formula  space group  system  observed  theory  remark  result
PtMn  P4/mmm, tetragonal  under a pressure of 10 GPa, initially Cmmm  PtMn (P4/mmm) at ambient pressure: ordered moment 4.3 μB (for Mn, neutron diffraction)  PBEsol  -  electronic DOS in a window of about ±0.2 eV centered on the Fermi energy 0.851 states/eV per atom; spin polarization ratio near the Fermi energy 11.30 %; largest atomic spin magnetic moment 3.413 Bohr magnetons
Pt$_2$Si (diplatinum silicide)  P6$_3$/mmc, hexagonal  -  -  r2SCAN  -  electronic DOS in a window of about ±0.2 eV centered on the Fermi energy 0.388 states/eV per atom
WPCl  P-6m2, hexagonal  -  -  LDA  -  electronic DOS in a window of about ±0.2 eV centered on the Fermi energy 0.652 states/eV per atom
NbSn$_2$Se$_6$  C2/m, monoclinic  cell parameters taken from NbPt$_2$Se$_6$  -  LDA  -  electronic DOS in a window of about ±0.2 eV centered on the Fermi energy 0.294 states/eV per atom
Au$_3$Cu$_3$Sn$_2$  Amm2, orthorhombic  uniaxial strain ∥ [100]: +4.5%  -  r2SCAN+D3(BJ)  -  electronic DOS in a window of about ±0.2 eV centered on the Fermi energy 0.262 states/eV per atom; σ$_{uniaxial}$ (tensile > 0) 1.664 GPa
SbSe  Fm-3m, cubic  -  -  LAK  -  electronic DOS in a window of about ±0.2 eV centered on the Fermi energy 0.770 states/eV per atom; average Fermi velocity 11.05 10⁵ m/s
MgLa6Si  P4/mmm  -  -  PBEsol  -  electronic DOS in a window of about ±0.2 eV centered on the Fermi energy 1.316 states/eV per atom
NbTi$_2$O$_6$  P-3m1, trigonal  -  -  PBE+U  doubtful: the average over energy may be far from the value at the Fermi level itself, and can even change the other way  electronic DOS in a window of about ±0.2 eV centered on the Fermi energy 0.539 states/eV per atom
Zr2Ti2VN5  R-3m  -0.8% biaxial strain in the (0001) plane  -  PBE  -  electronic DOS in a window of about ±0.2 eV centered on the Fermi energy 0.475 states/eV per atom; E$_{strain}$ 1.710 meV atom⁻¹; average in-plane stress (tensile positive) -3.796 GPa
Sc2ZrAs2Se2  Pmmm  -  -  LDA  -  electronic DOS in a window of about ±0.2 eV centered on the Fermi energy 0.378 states/eV per atom
NaPb  P4/mmm  -  -  optB88-vdW  doubtful: it relaxed to a cell whose proportions differ from the given one's by over 8%  electronic DOS in a window of about ±0.2 eV centered on the Fermi energy 0.486 states/eV per atom; average Fermi velocity 9.693 10⁵ m/s
Pb$_2$ZrRuO$_6$  P4mm, tetragonal  under an applied pressure of 8 GPa  -  PBEsol  -  electronic DOS in a window of about ±0.2 eV centered on the Fermi energy 0.435 states/eV per atom; enthalpy difference with respect to the Fm-3m structure 28.49 meV atom⁻¹
Fe$_2$PtNi$_5$  P4/mmm, tetragonal  -  -  revPBE  -  electronic DOS in a window of about ±0.2 eV centered on the Fermi energy 0.761 states/eV per atom; spin polarization ratio near the Fermi energy -59.74 %; largest atomic spin magnetic moment 2.970 Bohr magnetons
B2 CdAg  -  cell parameters taken from MgAg  -  PBE  -  electronic DOS in a window of about ±0.2 eV centered on the Fermi energy 0.253 states/eV per atom; average Fermi velocity 14.66 10⁵ m/s; modulus of rigidity (Hill average) 21.55 GPa; Young's modulus (Voigt–Reuss–Hill average) 60.05 GPa; C$_{11}$ 98.63 GPa; C$_{12}$ 91.54 GPa
CoRuNiSi6  P3m1  -  -  LDA  -  electronic DOS in a window of about ±0.2 eV centered on the Fermi energy 0.363 states/eV per atom
MoRu  P-6m2  -3.6% biaxial strain in the (0001) plane, other dimensions held  -  PBE  -  electronic DOS in a window of about ±0.2 eV centered on the Fermi energy 0.796 states/eV per atom; average Fermi velocity 5.833 10⁵ m/s; E$_{strain}$ 89.18 meV atom⁻¹; average in-plane stress (tensile positive) -29.48 GPa